With HSE06, we obtain for interstitial Ir in monoclinic HfO2 in P21/c (charge +2, spin 1/2, about Ci symmetry, nucleus: O with 4 Hf at 2.19 to 2.28 Å, 2.64 Å from the atom with the most spin, mean of 2 alike) (remark: the sign means little, as η is near 1) an oxygen-17 quadrupole coupling constant (QCC) of -1.68 MHz and a η_Q of 0.93.